self-trapped holes (a peroxide at charge +2) in amorphous InGaZnO4, on atoms within a few Å of an O site at the top of the valence band, originally bonded to Zn at 1.91 Å, In at 2.04 Å, In at 2.10 Å / HSE06 (relaxed in HSE06) (remark: a learned potential made the glass; not checked against measurements, and a related check on crystals missed; one site in one model) / transition level (+2/0) below E_c: 1.57 eV / double donor level (+2/+1) below E_c: 1.36 eV / donor level (+1/0) below E_c: 1.78 eV / transition level (+2/0) above E_v: 0.96 eV / double donor level (+2/+1) above E_v: 1.17 eV / donor level (+1/0) above E_v: 0.75 eV